With MACE-MPA-0 (machine-learned potential), we obtain for orthorhombic BiSbV2O8 in Pnc2, no. 30 (remark: doubtful: the cell and its end members may not have kept one structure) an alloy formation enthalpy from the Pbcn parent compounds BiVO4 and SbVO4 of -7.114 meV per atom.